Calculated properties

* Sr₂HgO₂Br₂ [C2/m, No. 12]: r2SCAN CBM effective mass 0.51 mₑ
* Rb₂KCrOF₅ [Fmm2, No. 42]: r2SCAN+U CBM effective mass 10.00 mₑ
* Sr2La2CoW2O12 [R-3m]: r2SCAN+U CBM effective mass 1.60 mₑ
* Li₂CuFeO₄ [P2/m, No. 10]: r2SCAN+U CBM effective mass 1.60 mₑ
* AuAsOSe [P21]: r2SCAN CBM effective mass 1.00 mₑ
* TiNb₃S₆ [P6₃22, No. 182]: HSE06 CBM effective mass 0.89 mₑ
* Ba₂NdMoO₆ [C2/m, No. 12]: r2SCAN+U CBM effective mass 0.94 mₑ
* Tl2TbDyS4 [P2/m]: r2SCAN+rVV10 CBM effective mass 1.10 mₑ
* TlAgThSe₃ [Cmcm, No. 63]: r2SCAN+rVV10 CBM effective mass 0.84 mₑ
* Rb₃VTe₂Se₂ [Fmm2, No. 42]: r2SCAN+rVV10 CBM effective mass 1.30 mₑ
* Gd₂MnSbO₇ [Imma, No. 74]: r2SCAN+U CBM effective mass 1.10 mₑ
* Bi₂S₆O₂₁ [P1̄, No. 2]: r2SCAN+rVV10 CBM effective mass 2.40 mₑ